Calculated properties

At the MS2 level, IrRhCuGa (F-43m) (remark: doubtful: it includes the strain energy of another functional's geometry) shows a formation enthalpy of -0.3 eV atom⁻¹.